Simulation summary

| compound | symmetry | system | functional | remark | result | lab value |
|---|---|---|---|---|---|---|
| CMoNTa | #160 | - | DFT-r2SCAN | - | formation energy per atom -0.6 eV/atom | - |
| InLiNbRh | #216 | - | DFT-PBEsol | - | conduction-band effective mass 0.31 m_e | - |
| InS | R-3m | - | DFT-HSE06 | - | calculated bandgap 1.6 eV | InS (orthorhombic, Pnnm): band gap = 1.9 eV |
| AcRb2S2Te2Y | #10 | - | DFT-PBEsol | - | ε∞ (isotropic average) 5.515; orientationally averaged refractive index in the long-wavelength limit 2.348 | - |
| BaBiCaSi | #47 | - | DFT-PBEsol | - | N(E) within ~0.2 eV of EF 0.484 states/eV per atom; average electron speed at the Fermi level 7.282 10⁵ m/s; GH 21.91 GPa; Young's modulus (Voigt–Reuss–Hill average) 55.22 GPa; Hill-averaged Poisson ratio 0.260; longitudinal wave velocity of the polycrystalline aggregate 3.410 km s⁻¹ | - |
| BaNb2O6Sr | #225 | - | PET-OMat-S (machine-learned potential) | without LO-TO splitting | highest-frequency Γ mode without LO–TO splitting 727 cm-1 | - |
| MgTi2Pt3 | P4/mmm | - | DFT-r2SCAN | without LO-TO splitting | highest-frequency Γ mode without LO–TO splitting 300 cm-1 | - |
| Ga2In2PSb3 | #156 | +1.6% [0001] uniaxial strain | DFT-r2SCAN | - | lowest optical phonon frequency at Γ (imaginary shown as negative) 30.35 cm-1 | - |
| Cd4HgSSe4 | #160 | - | WC | doubtful: it includes the strain energy of another functional's geometry | formation energy per atom -0.5 eV/atom | - |
| F6GeLi2 | #162 | - | DFT-PBEsol | - | formation energy per atom -2.7 eV/atom | - |
| NWZr2 | #194 | - | DFT-PBEsol | without LO-TO splitting | highest-frequency Γ mode without LO–TO splitting 539 cm-1 | - |
| AlCuSTe | #24 | - | DFT-PBEsol | - | conduction-band effective mass 0.18 m_e | - |